DFT results

LDA gives a (100)-oriented slab of Al3YO6 (slab thickness of about 10 Å, surface indexed in the ordered cell) an ionization potential of 5.56 eV.

LDA gives CaSr2Se3 (space group Cmcm) (remark: doubtful: it includes the strain energy of another functional's geometry) an energy of formation of -1.97 eV per atom.

rVV10 gives a freestanding sheet of ScClI2 (space group C2/m) (2 layers thick) an electron affinity of 4.30 eV.

PBEsol gives V_Te (q = 0) (site 7 of 7) in ordered WS0.25Te1.75 (space group P3m1) (supercell of 36 atoms) a calculated gap between filled and empty levels of 0.016 eV.

HSE03 gives Rh_Ir in tetragonal IrV (on 1 of 16 sublattice sites) (remark: doubtful: the cells may differ in a second way, such as a distortion that only some of them made, so their differences needn't come from the stated change) a density of states within about 0.4 eV of the Fermi level of 0.704 states/eV per atom.

HSE12 gives Cu4Ni2Ca (space group I4/mmm) a calculated band gap of 0.00 eV.

PBEsol predicts that DyCuAs2 (space group P4/nmm) (remark: doubtful: the run may have ended in a false, metastable or unconverged electronic or spin state) has a density of states within about 0.2 eV of the Fermi level of 2.469 states/eV per atom and a spin polarisation near the Fermi level of -86.91 %.

r2SCAN predicts that a (100) slab of GaZnCa6 (space group I4/mmm) (t_film = 13.1 Å) has a work function of 2.93 eV.

r²SCAN+rVV10 gives a (100) slab of Ti5As2S (space group Pbam) (t_film = 10.2 Å) a density of states within about 0.2 eV of the Fermi level of 0.883 states/eV per atom.

LDA gives a (100) slab of ordered In0.6Al0.4P0.2As0.8 (space group Imm2) (t_film = 8.3 Å) an electron affinity of 4.11 eV.

PBEsol gives Pd_Ni (5-fold site) in Ga2Ni2Sr (space group Cmme) (on 1 of 12 sublattice sites) a substitution energy of -0.86 eV.

r²SCAN+D3(BJ) predicts that Sn_Se (q = 0) (site 2 of 3) in Sn4TaS7Se3 (space group P3m1) (supercell of 45 atoms) has a density of states within about 0.4 eV of the Fermi level of 0.220 states/eV per atom.

In experiments on undoped AgCd2GaSe4 (phase not stated), the band gap is 1.74 eV (77 K, approximate value). HSE06 gives Ge substituting for Ga in AgCd2GaSe4 (space group Pm) (1 in 4) a calculated widest gap near the Fermi level of 1.174 eV and a calculated gap between filled and empty levels of 0.000 eV.

HSE06 gives Ag substituting for Au in LiAuC2 (space group P-6m2) (1 in 12) (remark: doubtful: it includes the strain energy of another functional's geometry) a substitution energy of 0.57 eV.

PBEsol predicts that C_i (q = 0) in Cu3AsTe4 (space group I-42m) (32 atoms per supercell, pure elements as reference) has a defect formation energy of 3.31 eV.

HSEsol predicts that Se substituting for F (2-fold site) in Rb2CrF5 (space group P4/mmm) (1 in 20) has a calculated widest gap near the Fermi level of 2.227 eV, a calculated gap between filled and empty levels of 1.767 eV, a net spin moment of the cell of 1 μB and a largest spin moment on one atom of 2.529 μB.